With DFT (PBEsol), we obtain for the (100) surface of CuCN2 (Cmcm) (7.4 Å film) a work function of 5.48 eV. Calculations on the (110) facet of AgAu₂CuSn₂ (Cmme) (8.0 Å thick layer) with hybrid DFT (HSE06) yield a work function of 4.49 eV. Calculations on the (001) facet of Cu₅PtZn₆ (Immm) (11.5 Å thick layer) with DFT (PBEsol) yield a work function of 4.62 eV. Calculations on a (100)-oriented slab of Cu₅Pd₇ (~7 Å slab cut parallel to {10-10} of the hexagonal parent structure, with Ni occupying the outermost Cu sites) with DFT (PBEsol) yield a work function of 5.13 eV. Calculations on the (11-20) facet of CsF₆Pt (R-3m) (4.0 Å thick layer) with BLYP yield a work function of 7.28 eV. With DFT-LDA, we obtain for the (100) facet of NNb₂Zr (P4/nmm) (4.9 Å thick layer) a work function of 3.71 eV. With r²SCAN+D3(BJ), we obtain for the (101) facet of Ga₃Rh₂Ru (P4/mmm) (8.5 Å thick layer) a work function of 4.24 eV. Calculations on a (001)-oriented slab of Ta₂TiW₈ (≈14-Å-thick layer, indices in the ordered crystal's lattice basis) with HSEsol yield a work function of 4.02 eV. Calculations on the (0001) facet of Al₄CoPt₂ (R-3m) (6.8 Å thick layer) with r²SCAN+SOC yield a work function of 4.49 eV. With hybrid DFT (HSE06), we obtain for the (101) facet of Al₄CuNi₅ (P4/mmm) (11.3 Å thick layer) a work function of 4.24 eV. Calculations on the (111) facet of TeTi₃ (Pm-3m) (9.4 Å thick layer) with DFT (PBEsol) yield a work function of 3.90 eV. Calculations on the (100) facet of Al₃Pd (Pnma) (10.1 Å thick layer) with hybrid DFT (HSE06) (remark: doubtful: the cells may differ in a second way, such as a distortion that only some of them made, so their differences needn't come from the stated change) yield a work function of 4.40 eV. Calculations on the (110) surface of Hf2MoIn (P4/mmm) (7.2 Å film) with DFT (r2SCAN) yield a work function of 4.46 eV. Calculations on the (100) facet of Ir₅V (Cmmm) (7.6 Å thick layer) with DFT (PBEsol) yield a work function of 5.30 eV. With DFT (r2SCAN), we obtain for the (0001) surface of Zn6InGa8 (R-3) (9.4 Å film) a work function of 4.14 eV. With DFT (r2SCAN), we obtain for the (100) facet of Cu₃Sn (I4/mmm) (9.6 Å thick layer) a work function of 4.55 eV. Calculations on a (001)-oriented slab of MoV (thickness ≈ 12 Å, indexed as {100} in the underlying cubic cell, Cr substituted for the outermost Mo) with DFT (PBEsol) (remark: doubtful) yield a work function of 3.85 eV. Calculations on the (100) facet of AgCaPdSi₂ (I-4m2) (8.4 Å thick layer) with DFT (PBEsol) yield a work function of 4.08 eV. Calculations on the (001) surface of MnAl2Ge (Cmcm) (11.8 Å film) with hybrid DFT (HSE06) (remark: doubtful) yield a work function of 4.07 eV. Calculations on the (110) facet of Au₂MgMn (P4/mmm) (6.8 Å thick layer) with DFT (r2SCAN) yield a work function of 4.25 eV. With DFT (r2SCAN), we obtain for the (010) facet of CuLa₂Si₂ (C2/m) (4.2 Å thick layer) a work function of 2.49 eV. Calculations on the (100) surface of Cu2GeSSe2 (Imm2) (11.7 Å film) with mBEEF yield a work function of 5.47 eV. Calculations on a (110)-oriented slab of AlNiP (roughly 12 angstroms thick, using the ordered phase's crystallographic axes, outermost aluminum atoms replaced by gallium) with DFT (r2SCAN) yield a work function of 4.64 eV. Calculations on a (010) film of W5Ag (about 14 Å thick ({100} on the underlying cubic axes), with Ta for the outermost W) with DFT-LDA yield a work function of 3.92 eV.